Calculations on Ti$_2$CoNiSi$_2$ (titanium cobalt nickel silicide) (space group Pmn2$_1$, #31) with MACE-MPA-0 (machine-learned potential) (remark: without LO-TO splitting) yield a highest phonon wavenumber at q = 0 (without LO–TO splitting) of 407 cm⁻¹.
Calculations on PdNi$_3$Si$_4$ (palladium nickel silicide) (space group P2$_1$/m, #11) with DFT-PBE (remark: without LO-TO splitting) yield a highest phonon wavenumber at q = 0 (without LO–TO splitting) of 420 cm⁻¹.
With MACE-MPA-0 (machine-learned potential), we obtain for PbSnSSe (space group R3m, #160) (remark: without LO-TO splitting) a highest phonon wavenumber at q = 0 (without LO–TO splitting) of 177 cm⁻¹.
Calculations on RuCoSi2 (space group P4/mmm) with PET-OMat-S (machine-learned potential) (remark: without LO-TO splitting) yield a highest phonon wavenumber at q = 0 (without LO–TO splitting) of 454 cm⁻¹.
With EAM (force field), we obtain for intermetallic CoAl$_7$ (space group C2/m, #12) (remark: without LO-TO splitting) a highest phonon wavenumber at q = 0 (without LO–TO splitting) of 368 cm⁻¹.
With DFT (LDA), we obtain for AgCrSeTe (space group R3m, #160) (remark: without LO-TO splitting) a highest phonon wavenumber at q = 0 (without LO–TO splitting) of 258 cm⁻¹.
With SevenNet-0 (machine-learned potential), we obtain for ZrMoN2 (space group P-6m2) (remark: without LO-TO splitting) a highest phonon wavenumber at q = 0 (without LO–TO splitting) of 482 cm⁻¹.
Calculations on TiHfCN (space group P4/mmm, #123) with DFT-PBE (remark: without LO-TO splitting) yield a highest phonon wavenumber at q = 0 (without LO–TO splitting) of 623 cm⁻¹.
Calculations on Li$_2$GeWO$_6$ (space group R$\bar{3}$, #148) with DFT-PBE (remark: without LO-TO splitting) yield a highest phonon wavenumber at q = 0 (without LO–TO splitting) of 864 cm⁻¹.
Calculations on Ta2AsP (space group Imm2) with DFT-PBE (remark: without LO-TO splitting) yield a highest phonon wavenumber at q = 0 (without LO–TO splitting) of 375 cm⁻¹.
Calculations on HfZrSi2 (space group P21/m) with DFT-PBE (remark: without LO-TO splitting) yield a highest phonon wavenumber at q = 0 (without LO–TO splitting) of 392 cm⁻¹.
Calculations on Ta2NbN3 (space group P-62c) with PET-OMat-S (machine-learned potential) (remark: without LO-TO splitting) yield a highest phonon wavenumber at q = 0 (without LO–TO splitting) of 664 cm⁻¹.
With PET-OMAD-S+D3(BJ) (machine-learned potential), we obtain for Mo$_3$Se$_5$Te (space group Cm, #8) (remark: without LO-TO splitting) a highest phonon wavenumber at q = 0 (without LO–TO splitting) of 345 cm⁻¹.
With MACE-MPA-0 (machine-learned potential), we obtain for FeCoB$_2$ (iron cobalt boride) (space group Pmn2$_1$, #31) (remark: without LO-TO splitting) a highest phonon wavenumber at q = 0 (without LO–TO splitting) of 709 cm⁻¹.
Calculations on Li$_3$Ga$_2$AlO$_6$ (lithium gallium aluminum oxide) (space group C2/m, #12) with DFT-PBEsol (remark: without LO-TO splitting) yield a highest phonon wavenumber at q = 0 (without LO–TO splitting) of 603 cm⁻¹.
Calculations on Ta2NbC3 (space group Immm) with DFT-PBEsol (remark: without LO-TO splitting) yield a highest phonon wavenumber at q = 0 (without LO–TO splitting) of 644 cm⁻¹.
Calculations on IrPtGeSi (space group Pmc2$_1$, #26) with DFT-PBEsol (remark: without LO-TO splitting) yield a highest phonon wavenumber at q = 0 (without LO–TO splitting) of 400 cm⁻¹.
Calculations on HfMoC (hafnium molybdenum carbide) (space group P3m1, #156) with DFT-PBE (remark: without LO-TO splitting) yield a highest phonon wavenumber at q = 0 (without LO–TO splitting) of 612 cm⁻¹.
With CHGNet 0.3.0 (machine-learned potential), we obtain for iron antimonate (FeSbO$_4$) (space group I4$_1$md, #109) (remark: without LO-TO splitting) a highest phonon wavenumber at q = 0 (without LO–TO splitting) of 666 cm⁻¹.
Calculations on intermetallic Fe$_3$CoPdNi (space group Amm2, #38) with SevenNet-l3i5 (machine-learned potential) (remark: without LO-TO splitting) yield a highest phonon wavenumber at q = 0 (without LO–TO splitting) of 286 cm⁻¹.
With MACE-MPA-0+D3(BJ) (machine-learned potential), we obtain for YScInN$_3$ (yttrium scandium indium nitride) (space group Imm2, #44) (remark: without LO-TO splitting) a highest phonon wavenumber at q = 0 (without LO–TO splitting) of 527 cm⁻¹.
Calculations on FeCoNi (space group I4mm) with EAM (force field) (remark: without LO-TO splitting) yield a highest phonon wavenumber at q = 0 (without LO–TO splitting) of 263 cm⁻¹.
With MACE-MPA-0 (machine-learned potential), we obtain for IrCoSi$_2$ (iridium cobalt silicide) (space group P2$_1$, #4) (remark: without LO-TO splitting) a highest phonon wavenumber at q = 0 (without LO–TO splitting) of 409 cm⁻¹.
Calculations on WTiO$_4$ (tungsten titanium oxide) (space group P2$_1$/c, #14) with PET-OMat-S (machine-learned potential) (remark: without LO-TO splitting) yield a highest phonon wavenumber at q = 0 (without LO–TO splitting) of 766 cm⁻¹.
Calculations on Y$_2$Sc$_3$N$_5$ (yttrium scandium nitride) (space group Immm, #71) with MACE-MPA-0 (machine-learned potential) (remark: without LO-TO splitting) yield a highest phonon wavenumber at q = 0 (without LO–TO splitting) of 619 cm⁻¹.
With PET-OMat-S (machine-learned potential), we obtain for ordered MnSe$_{0.5}$Te$_{0.5}$ (space group R3m, #160) (remark: not the ground state; without LO-TO splitting) a highest phonon wavenumber at q = 0 (without LO–TO splitting) of 204 cm⁻¹.
Calculations on HfTi$_2$N$_2$O (space group I4mm, #107) with SevenNet-0 (machine-learned potential) (remark: without LO-TO splitting) yield a highest phonon wavenumber at q = 0 (without LO–TO splitting) of 572 cm⁻¹.
Calculations on intermetallic Ru$_2$CoNi (space group Pmmm, #47) with DFT-PBEsol (remark: without LO-TO splitting) yield a highest phonon wavenumber at q = 0 (without LO–TO splitting) of 248 cm⁻¹.
With PET-OMat-S (machine-learned potential), we obtain for MgCd2ZnTe4 (space group Cm) (remark: without LO-TO splitting) a highest phonon wavenumber at q = 0 (without LO–TO splitting) of 243 cm⁻¹.
Calculations on SrZn$_2$AsSb (space group P3m1, #156) with MACE-MPA-0 (machine-learned potential) (remark: without LO-TO splitting) yield a highest phonon wavenumber at q = 0 (without LO–TO splitting) of 166 cm⁻¹.
Calculations on ordered In$_{0.5}$Ga$_{0.5}$Sb (space group P3m1, #156) with DFT-PBEsol (remark: without LO-TO splitting) yield a highest phonon wavenumber at q = 0 (without LO–TO splitting) of 207 cm⁻¹.
With MEAM (force field), we obtain for PdNi5 (space group P2/m) (remark: without LO-TO splitting) a highest phonon wavenumber at q = 0 (without LO–TO splitting) of 302 cm⁻¹.